rhombohedral In5P3AsSb (R3m) by DFT (r2SCAN) → atomic volume 28.1 Å³/atom
orthorhombic AlVNb6 (Cmmm) by PET-MAD-S 1.6 (machine-learned potential) → lowest optical phonon frequency at Γ (imaginary shown as negative) 109.0 cm-1
cubic CdSe (F-43m), [110] axis strained uniaxially by +3% by DFT (r2SCAN) → theoretical bandgap 0.95 eV; vs measured: unstrained CdSe (zincblende, F-43m): band gap = 1.7 eV (300 K)
rutile GeO2 (P42/mnm) by hybrid DFT (HSE06) → theoretical bandgap 3.74 eV; vs measured: band gap = 4.6 eV (rutile)